{"formula": "ReMoS2Te2", "sg": "Cm", "xc": "r2SCAN+D3(BJ)", "density of states within about 0.4 eV of the Fermi energy [states/eV per atom]": 0.234}
{"formula": "PtHf2S6", "sg": "P-3m1", "case": "neutral vacancy on the platinum sublattice, pure-element reservoirs, 36-atom supercell", "xc": "vdW-DF-cx", "remark": "doubtful: it includes the strain energy of another functional's geometry", "defect formation enthalpy ΔH_f [eV]": 3.8}